Computed values

DFT (PBEsol) gives rhombohedral CsAlC2S6 [R-3] (remark: doubtful) a static dielectric constant of 10.

DD-r2SCANH predicts that wurtzite BeSe (under +1.5% shear between [1-100] and [11-20]) has a computed smallest direct gap of 5.493 eV. When unstrained BeSe (zincblende, F-43m) is measured, the smallest direct gap is 5.5 eV (direct gap at zone centre).

r2SCAN meta-GGA predicts that tetragonal Fe4Ga3 [I4/mmm] (in the Fe4Al3 lattice) (remark: without LO-TO splitting) has a highest zone-center phonon of 275 cm⁻¹.

HSE06 hybrid DFT predicts that tetragonal Co4Ni5PtCu2 [I4/mmm] has a volume of 12 Å³ per atom.

GLLB-SC gives tetragonal MgZnCdSnSe4 [I-4] (remark: doubtful) an electron effective mass of 0.71 electron masses.

DFT (PBEsol) gives Ba2MgO3 [P-3m1] an electron effective mass of 0.56 electron masses.

HSE06 hybrid DFT predicts that monoclinic Sc6In3PN2 [C2/m] has a bulk modulus of 94 GPa.

SevenNet-0+D3(BJ) (machine-learned potential) gives orthorhombic AsTaO4 [Cmc2_1] a volume of 13 Å³ per atom.